Computed values

According to HISS, S_O in alpha-Al₂O₃ (space group R3̄c) (N↑ − N↓ equivalent to 0 μB at q = +2 and 1 μB at q = +1) (remark: one charge is never the lowest (negative U); a lower electronic state was found; one vibration describes it poorly; such barriers missed their lab check, and real ones can be far lower) has a classical capture barrier from the configuration-coordinate curves (electron capture at charge +2) of 2.28 eV, a Marcus capture barrier (electron capture at charge +2) of 1.04 eV, a classical capture barrier from the configuration-coordinate curves (hole capture at charge +1) of 0.04 eV and a Marcus capture barrier (hole capture at charge +1) of 0.05 eV.

At the r2SCAN-D4//ωB97X-D3(BJ) level, the gas-phase dissociation AlH3(PMe3) → AlH2(PMe3) + H (remark: not checked against measurements) shows a bond dissociation energy at 0 K of 3.40 eV.

According to r2SCAN-D4//PBE0-D3(BJ), the gas-phase reaction Co(EtCp)2 + H2 → Co(EtCp)H + EtCpH (remark: not checked against measurements; the functionals disagree widely; a ground state's spin is unsure) has a reaction enthalpy at 298 K of 200.5 kJ/mol.

According to PBE0-D3(BJ), the gas-phase reaction Al(NEt2)3 + H2S → Al(NEt2)2(SH) + HNEt2 has a magnitude of the transition state's imaginary frequency of 120 cm-1, a S-H distance in the transition state (breaking bond) of 1.404 Å, a Al-N distance in the transition state (breaking bond) of 1.841 Å, a N-H distance in the transition state (forming bond) of 1.871 Å and a Al-S distance in the transition state (forming bond) of 2.676 Å.

At the r2SCAN ΔSCF on HSE06 geometries level, an Al atom (bonded to 4 O at 1.72 to 1.78 Å; 3.4 Å from the defect's centre; 0.9 Å into the amorphous InGaZnO4 from the interface) at an O vacancy with added 2 F (charge 0; 0.5 Å into the amorphous Al2O3 from the interface) in a stack of a-Al₂O₃ on a-InGaZnO₄ (remark: atoms' shifts narrowly missed their lab check; one small model of the interface; includes a wider rearrangement of the stack; atoms move off their sites; the frozen core made Al's shifts 12% off in test molecules; the band offset between the layers probably has the wrong sign) shows a core-level Al 2p binding-energy shift (relative to the mean line inside the amorphous Al2O3 without the defect) of -0.45 eV.

At the PBEsol ΔSCF on r2SCAN+rVV10 geometries level, a Cl atom (in Cl5W; bonded to W, and to 2 Rh of the surface) of reacted WCl6 (split into Cl5W (on Rh) and Cl (on Rh)) on adsorbate-free Rh(111) (surface coverage 1.01 nm⁻²) (remark: not checked against measurements; other products may be lower) shows a core-level Cl 2p3/2 binding-energy shift (relative to Cl bonded to W in gaseous WCl6, after adding the adsorbate-free surface's work function) of -1.72 eV.

At the RPBE//rev-vdW-DF2 level, the reaction Ru(acac)3* → Ru(CH3C(O)CHC(CH2)O)(acac)2* + H* on Ru(10-11) (acac: acetylacetonate) (remark: this method puts whole depositions too far uphill; close to its periodic image, so may depend on the cell's size) shows a reaction energy (each species adsorbed separately) of -0.65 eV.

At the rev-vdW-DF2 level, clean TiN(100) with adsorbed InCl₃ (undissociated, 0.86 molecules/nm²) (remark: the same calculation in r2SCAN+rVV10 missed its lab check; partly dissociated, with a bond stretched by over 18%; counts from the monomer, though the vapour can be largely dimers) shows an adsorption energy (negative if bound) of -3.98 eV.

At the r2SCAN+rVV10 level, the reaction GeCl2(g) → GeCl2* (addition to dangling bonds; the Ge atom bridges the two sites) at two bonded surface atoms (bare Ge and bare Ge) on otherwise H-covered Si(110) (1.25 nm² cell) shows a Ge-Ge distance at the transition state (a bond that the reaction forms, shorter of two) of 2.66 Å, a Ge-Ge distance at the transition state (a bond that the reaction forms, longer of two) of 3.24 Å and a lower bound on the transition state's imaginary frequency of 41 cm-1.

According to HSE06 on r2SCAN+rVV10 geometries, antipolar orthorhombic (Pbca) HfO2 with Ti on 6.25% of the cation sites (stress-free, one quasi-random Hf30Ti2O64 cell) (remark: not checked against measurements) has a highest filled level relative to the polar Pca21 phase's (aligned at the anions) of -0.11 eV and a lowest empty level relative to the polar Pca21 phase's (aligned at the anions) of -0.10 eV.

At the HSE06-D3(BJ)//r2SCAN+rVV10 with a CCSD(T) cluster correction level, the etch step (*O)SiF3 + CF4(g) → *OCF3 + SiF4(g) (CF4 breaking the last Si-O back bond; once the site has reacted with 1 HF) on SiO₂ (amorphous, F coverage 4.1 nm⁻²) (reacting Si initially has nearest neighbors F at 1.56, 1.57 and 1.57 Å and O at 1.61 Å and loses its bond to the one at 1.61 Å, 1.45 nm² cell) (remark: r2SCAN+rVV10 missed its lab check on barriers; one patch of a glass that a learned potential made; one site of one small amorphous model; the surface is metastable, as it has a lower form) shows an activation barrier (from the adsorbed state) of 3.37 eV, a transition-state energy (relative to the separated reactants) of 3.25 eV, a reverse barrier (from the adsorbed products) of 3.47 eV and an overall barrier (largest rise from any state to a later one, desorption included) of 3.37 eV.

According to RPBE on r2SCAN geometries, interstitial W in TiB2 (space group P6/mmm) (remark: not checked against measurements; may not be converged with the cell's size; it pushes an atom of Ti off its site) has a solution energy (against bulk W) of 12.75 eV.

At the HSE06 on r2SCAN geometries level, a Zn atom (bonded to 4 O; to 5 O without the defect; 2.87 Å from the defect) at interstitial H (charge -1; as H on metal; nearest metals Zn at 1.7 Å, Zn at 1.7 Å, Zn at 2.9 Å, Ga at 3.0 Å and Zn at 3.3 Å) in amorphous mixed oxide of indium, gallium and zinc in the atomic proportions 1:3:6 (remark: such values missed their lab check; a learned potential made the glass; usually not the lowest form at this charge; includes a lasting rearrangement of the glass; the sign means little, as η is near 1) shows a quadrupole coupling C_Q of ⁶⁷Zn of -23.1 MHz.

At the harmonic transition-state theory on r2SCAN+rVV10//rev-vdW-DF2 level, the step in which adsorbed CH₃N(CH₂)CH₃ and adsorbed O react to give adsorbed CH₃N(CH₂)CH₂ and adsorbed OH on Mo(110) (remark: the same calculation in rev-vdW-DF2 missed its lab check on barriers) shows a log10 of the forward rate constant in s⁻¹ (200 °C, per site at unit coverages) of -0.5, a log10 of the forward rate constant in s⁻¹ (300 °C, per site at unit coverages) of 1.7, a log10 of the forward rate constant in s⁻¹ (400 °C, per site at unit coverages) of 3.3 and a log10 of the backward rate constant in s⁻¹ (300 °C, per site at unit coverages) of 6.4.

At the detailed balance with unit sticking on RPBE//rev-vdW-DF2 level, WF5 adsorbed on W(110) (remark: the same calculation in rev-vdW-DF2 missed its lab check on binding energies) shows a log10 of the desorption rate constant in s⁻¹ (200 °C) of -6.0, a log10 of the desorption rate constant in s⁻¹ (300 °C) of -1.7 and a log10 of the desorption rate constant in s⁻¹ (400 °C) of 1.4.

At the PBE0-D3(BJ)//ωB97X-D3(BJ) level, the gas-phase dissociative ionization e⁻ + iPrOH → OiPr⁺ (rearranged) + H + 2 e⁻ (parent molecule: isopropanol) shows a thermochemical threshold energy at 0 K of 9.92 eV.